Simulation summary

body-centered tetragonal zinc(II) oxide / PBEsol (remark: doubtful: it includes the strain energy of another functional's geometry) / energy relative to the zinc blende structure 24.29 meV/atom
MgTe in Fm-3m, started as rocksalt / PET-OMat-S (machine-learned potential) / energy relative to the zinc blende structure 63.48 meV/atom
CdS (cadmium(II) sulfide) in P-6m2 / PBE+D3+SOC (remark: doubtful: it includes the strain energy of another functional's geometry) / energy relative to the zinc blende structure 309.9 meV/atom
BP (boron phosphide) in Fmm2 / LDA (remark: doubtful: it includes the strain energy of another functional's geometry) / energy relative to the zinc blende structure 487.9 meV/atom